First-principles data

Crystal; Case; Theory; Remark; Mixing energy relative to isostructural BiVC2 and PVC2 sheets [meV/atom]
Bi2PV3C6; 2D form; PBEsol; doubtful: the cell and its end members may not have kept one structure; -69.53